PET-MAD, anharmonic (SCPH), on a structure that the potential relaxed and DFT didn't run on SnAu2Na2 in C2/c, temperature: 300 finished: static frequency of the softest supercell mode at 300 K from SCPH with an MLIP = 18 cm^-1, static frequency of the softest cell-doubling mode at 300 K (SCPH, machine-learned potential) = 24 cm^-1, degree of anharmonicity at 300 K with zero-point vibrations included (SCPH, ML potential) = 0.32, SCPH phonon free energy at 300 K using a machine learning interatomic potential = -60.8 meV per atom, lowest temperature of dynamical stability from SCPH with an MLIP = 0.0 K, degree of anharmonicity σ at 300 K from SCPH with a machine-learning interatomic potential, neglecting zero-point vibrations = 0.32
PET-OMat, anharmonic (SCPH), on a structure that the potential relaxed and DFT didn't run on In2Ge2O7 in C2/m, temperature: 300 finished: static frequency of the softest supercell mode at 300 K from SCPH with an MLIP = 32 cm^-1, static frequency of the softest cell-doubling mode at 300 K (SCPH, machine-learned potential) = 32 cm^-1, static frequency of the lowest Γ-point optical phonon, if polar, at 300 K from SCPH with a machine-learned potential = 58 cm^-1, degree of anharmonicity at 300 K with zero-point vibrations included (SCPH, ML potential) = 0.242, SCPH phonon free energy at 300 K using a machine learning interatomic potential = 33.6 meV per atom, lowest temperature of dynamical stability from SCPH with an MLIP = 160 K
PET-OMat, anharmonic (SCPH), on a structure that the potential relaxed and DFT didn't run on Al3TaTi4 in P4/mmm, temperature: 300 finished: static frequency of the softest supercell mode at 300 K from SCPH with an MLIP = 56 cm^-1, static frequency of the softest cell-doubling mode at 300 K (SCPH, machine-learned potential) = 71 cm^-1, degree of anharmonicity at 300 K with zero-point vibrations included (SCPH, ML potential) = 0.18, SCPH phonon free energy at 300 K using a machine learning interatomic potential = -1.1 meV per atom, lowest temperature of dynamical stability from SCPH with an MLIP = 0.0 K, degree of anharmonicity σ at 300 K from SCPH with a machine-learning interatomic potential, neglecting zero-point vibrations = 0.18
PET-MAD, anharmonic (SCPH), on a structure that the potential relaxed and DFT didn't run on InNbHf2 in P4/mmm, temperature: 300 finished: static frequency of the softest supercell mode at 300 K from SCPH with an MLIP = 28 cm^-1, static frequency of the softest cell-doubling mode at 300 K (SCPH, machine-learned potential) = 52 cm^-1, degree of anharmonicity at 300 K with zero-point vibrations included (SCPH, ML potential) = 0.15, SCPH phonon free energy at 300 K using a machine learning interatomic potential = -47.8 meV per atom, lowest temperature of dynamical stability from SCPH with an MLIP = 0.0 K, degree of anharmonicity σ at 300 K from SCPH with a machine-learning interatomic potential, neglecting zero-point vibrations = 0.15
PET-OMAD, anharmonic (SCPH), on a structure that the potential relaxed and DFT didn't run on Sc2N in R-3m, temperature: 300 finished: static frequency of the softest supercell mode at 300 K from SCPH with an MLIP = 37 cm^-1, static frequency of the softest cell-doubling mode at 300 K (SCPH, machine-learned potential) = 37 cm^-1, degree of anharmonicity at 300 K with zero-point vibrations included (SCPH, ML potential) = 0.19, SCPH phonon free energy at 300 K using a machine learning interatomic potential = 31.4 meV per atom, lowest temperature of dynamical stability from SCPH with an MLIP = 0.0 K, degree of anharmonicity σ at 300 K from SCPH with a machine-learning interatomic potential, neglecting zero-point vibrations = 0.17
PET-OMAD, anharmonic (SCPH), on a structure that the potential relaxed and DFT didn't run on CuNaGe in I4/mmm, temperature: 300 finished: static frequency of the softest supercell mode at 300 K from SCPH with an MLIP = 20 cm^-1, static frequency of the softest cell-doubling mode at 300 K (SCPH, machine-learned potential) = 29 cm^-1, degree of anharmonicity at 300 K with zero-point vibrations included (SCPH, ML potential) = 0.29, SCPH phonon free energy at 300 K using a machine learning interatomic potential = -35.2 meV per atom, lowest temperature of dynamical stability from SCPH with an MLIP = 0.0 K, degree of anharmonicity σ at 300 K from SCPH with a machine-learning interatomic potential, neglecting zero-point vibrations = 0.28
PET-MAD, anharmonic (SCPH), on a structure that the potential relaxed and DFT didn't run on Ta3BN2 in Immm, temperature: 300 finished: static frequency of the softest supercell mode at 300 K from SCPH with an MLIP = 43 cm^-1, static frequency of the softest cell-doubling mode at 300 K (SCPH, machine-learned potential) = 60 cm^-1, degree of anharmonicity at 300 K with zero-point vibrations included (SCPH, ML potential) = 0.24, SCPH phonon free energy at 300 K using a machine learning interatomic potential = 24.5 meV per atom, lowest temperature of dynamical stability from SCPH with an MLIP = 0.0 K, degree of anharmonicity σ at 300 K from SCPH with a machine-learning interatomic potential, neglecting zero-point vibrations = 0.24
PET-MAD, anharmonic (SCPH), on a structure that the potential relaxed and DFT didn't run on Nb5Sr2O9 in P4/mmm, temperature: 300 finished: static frequency of the softest supercell mode at 300 K from SCPH with an MLIP = 38 cm^-1, static frequency of the softest cell-doubling mode at 300 K (SCPH, machine-learned potential) = 38 cm^-1, degree of anharmonicity at 300 K with zero-point vibrations included (SCPH, ML potential) = 0.22, SCPH phonon free energy at 300 K using a machine learning interatomic potential = 20.4 meV per atom, lowest temperature of dynamical stability from SCPH with an MLIP = 0.0 K, degree of anharmonicity σ at 300 K from SCPH with a machine-learning interatomic potential, neglecting zero-point vibrations = 0.21
PET-MAD, anharmonic (SCPH), on a structure that the potential relaxed and DFT didn't run on Ga2Ag2TeSe3 in C2, temperature: 300 finished: static frequency of the softest supercell mode at 300 K from SCPH with an MLIP = 20 cm^-1, static frequency of the softest cell-doubling mode at 300 K (SCPH, machine-learned potential) = 24 cm^-1, static frequency of the lowest Γ-point optical phonon, if polar, at 300 K from SCPH with a machine-learned potential = 23 cm^-1, degree of anharmonicity at 300 K with zero-point vibrations included (SCPH, ML potential) = 0.29, SCPH phonon free energy at 300 K using a machine learning interatomic potential = -50.4 meV per atom, lowest temperature of dynamical stability from SCPH with an MLIP = 0.0 K